Calculated properties

With DFT-HSE06, we obtain for a (11-20) slab of PdNiIn3 [P-3m1] (4.4 Å thick film) (remark: doubtful) a DOS near E_F (about ±0.2 eV) of 0.377 states/eV per atom.
With HSE12s, we obtain for a (001) slab of Sc5S2 [C2/c] (6.2 Å thick film) a DOS near E_F (about ±0.2 eV) of 0.889 states/eV per atom.
With HISS, we obtain for the (110) surface of NbPdGa [I4mm] (8.2 Å film) a DOS near E_F (about ±0.2 eV) of 0.511 states/eV per atom.
With HLE17, we obtain for a (0001) slab of Ir2CuAl4 [R-3m] (13.3 Å thick film) (remark: doubtful: the k-mesh, or the interpolation on it, may be too coarse) a DOS near E_F (about ±0.2 eV) of 0.338 states/eV per atom.
With DFT-HSE06, we obtain for Ni2HfGe2 [I4/mmm] a DOS near E_F (about ±0.2 eV) of 0.347 states/eV per atom.
With DFT-PBEsol, we obtain for a (11-20) slab of IrCo3Ni [R3m] (3.8 Å thick film) a DOS near E_F (about ±0.2 eV) of 1.460 states/eV per atom, a spin polarization around the Fermi energy of -49.19 % and a largest atomic spin magnetic moment of 1.949 μ_B.
Calculations on a (100) surface slab of WMo (~8 Å thick, outermost Mo replaced by Ta) with TASK yield a DOS near E_F (about ±0.2 eV) of 0.670 states/eV per atom.
With DFT-PBEsol, we obtain for a (0001) slab of Co2PtNi3 [R-3m] (18.5 Å thick film) a DOS near E_F (about ±0.2 eV) of 1.232 states/eV per atom, a spin polarization around the Fermi energy of -68.64 % and a largest atomic spin magnetic moment of 1.891 μ_B.
With DFT-HSE06, we obtain for WZnAl2 [I-4m2] a DOS near E_F (about ±0.2 eV) of 0.088 states/eV per atom.
Calculations on a (100) slab of Ni4Cu3 [I4/mmm] (3.7 Å thick film) with HSE12s yield a DOS near E_F (about ±0.2 eV) of 0.247 states/eV per atom, a spin polarization around the Fermi energy of -7.86 % and a largest atomic spin magnetic moment of 1.049 μ_B.
With DFT-PBEsol, we obtain for the (110) surface of Ga2GeBi [I-42d] (8.5 Å film) a DOS near E_F (about ±0.2 eV) of 0.127 states/eV per atom.
With BEEF-vdW, we obtain for a (10-10) slab of MgSc4PtCu2 [R-3m] (6.7 Å thick film) a DOS near E_F (about ±0.2 eV) of 0.971 states/eV per atom.
Calculations on a (010) slab of Y2CuAl3 [Cm] (11.1 Å thick film) with DFT-r2SCAN (remark: doubtful) yield a DOS near E_F (about ±0.2 eV) of 0.625 states/eV per atom.
With DFT-PBEsol, we obtain for a (100) slab of ScAu3 [Pmmn] (7.2 Å thick film) a DOS near E_F (about ±0.2 eV) of 0.379 states/eV per atom.
Calculations on a (110) film of WRh8 (about 11 Å thick ({100} on the underlying cubic axes), with Co for the outermost Rh) with DFT (LDA) yield a DOS near E_F (about ±0.2 eV) of 1.469 states/eV per atom, a spin polarization around the Fermi energy of -32.07 % and a largest atomic spin magnetic moment of 1.265 μ_B.
With optB88-vdW, we obtain for a (100) slab of InGa3 [I4/mmm] (6.1 Å thick film) (remark: doubtful) a DOS near E_F (about ±0.2 eV) of 0.409 states/eV per atom.
With vdW-DF3-opt1, we obtain for the (001) surface of WIr8 [I4/mmm] (3.8 Å film) (remark: doubtful) a DOS near E_F (about ±0.2 eV) of 1.685 states/eV per atom.
Calculations on a (010) slab of W4Mo2C3 [Cm] (9.0 Å thick film) with DFT-r2SCAN yield a DOS near E_F (about ±0.2 eV) of 0.726 states/eV per atom.
With DFT-PBEsol, we obtain for YMnFeGe2 [I-4m2] a DOS near E_F (about ±0.2 eV) of 0.499 states/eV per atom, a spin polarization around the Fermi energy of -18.35 % and a largest atomic spin magnetic moment of 2.297 μ_B.
Calculations on a (11-20) slab of HfTiNbN3 [P3m1] (4.6 Å thick film) with DFT-HSE06 yield a DOS near E_F (about ±0.2 eV) of 0.335 states/eV per atom.
Calculations on a (100) slab of TiVO3 [P2_1/m] (9.1 Å thick film) with DFT-PBEsol yield a DOS near E_F (about ±0.2 eV) of 0.485 states/eV per atom, a spin polarization around the Fermi energy of 27.17 % and a largest atomic spin magnetic moment of 0.497 μ_B.
Calculations on TlFeSe2 [C2/m] with N12 (remark: not the ground state; doubtful) yield a DOS near E_F (about ±0.2 eV) of 0.694 states/eV per atom.
Calculations on the (110) surface of Ti2TaZn [P4/mmm] (6.8 Å film) with BEEF-vdW (remark: doubtful: the cells may differ in a second way, such as a distortion that only some of them made, so their differences needn't come from the stated change) yield a DOS near E_F (about ±0.2 eV) of 1.295 states/eV per atom.
Calculations on a (100) slab of HfZrNb2Sn2 [I4mm] (8.0 Å thick film) with BLYP yield a DOS near E_F (about ±0.2 eV) of 1.269 states/eV per atom.
With HISS, we obtain for a (100) slab of Ti5In2Bi [I4/mmm] (6.3 Å thick film) a DOS near E_F (about ±0.2 eV) of 0.670 states/eV per atom.
Calculations on a (110) slab of YRhSb [F-43m] (9.1 Å thick film) with DFT-PBEsol yield a DOS near E_F (about ±0.2 eV) of 0.731 states/eV per atom.
Calculations on a (010) slab of Fe2Pd6Cu [Fmmm] (10.9 Å thick film) with DFT-HSE06 yield a DOS near E_F (about ±0.2 eV) of 0.309 states/eV per atom, a spin polarization around the Fermi energy of -32.28 % and a largest atomic spin magnetic moment of 3.761 μ_B.
Calculations on the (100) surface of MnGa3 [P42/mnm] (9.2 Å film) with DFT-PBEsol (remark: doubtful) yield a DOS near E_F (about ±0.2 eV) of 0.488 states/eV per atom, a spin polarization around the Fermi energy of -9.91 % and a largest atomic spin magnetic moment of 2.703 μ_B.
With DFT-HSE06, we obtain for Ti2RhNiSb2 [R3m] a DOS near E_F (about ±0.2 eV) of 0.484 states/eV per atom.
Calculations on a (100) slab of PdCuAsO [P4/nmm] (3.9 Å thick film) with DFT (LDA) (remark: doubtful) yield a DOS near E_F (about ±0.2 eV) of 0.545 states/eV per atom.
Calculations on W3Si4 [I4/mmm] with DFT-r2SCAN yield a DOS near E_F (about ±0.2 eV) of 0.169 states/eV per atom.
With rMS-RPBEl, we obtain for CrIr3 [Pm-3m] a DOS near E_F (about ±0.2 eV) of 0.697 states/eV per atom, an average electron speed at the Fermi level of 5.700 10⁵ m/s, a spin polarization around the Fermi energy of 38.90 % and a largest atomic spin magnetic moment of 2.121 μ_B.